First-principles data

- Hf2Ru3Sb2 (space group R3m): r2SCAN+rVV10 formation energy -0.68 eV per atom
- YP5 (space group P21/m): DFT (r2SCAN) magnetic moment 0.00 μB per atom